clean monoclinic HfO2(-111) surface, surface O atom (bonded to 2 Hf, and to Ta of the adsorbate; 0.1 Å above the adsorbate-free surface's top heavy atom) beside intact adsorbed Ta(NMe2)5, adsorbate coverage of 0.76 per nm² by HSE06 ΔSCF on r2SCAN+rVV10 geometries (remark: its lab check passed, but had no case like this; partly dissociated, with a bond stretched by over 18%) → core-level O 1s binding energy (from the vacuum level of the adsorbate-free surface, calibrated to one measured line) 535.22 eV, core-level O 1s binding-energy shift (relative to the substrate's own line) -0.26 eV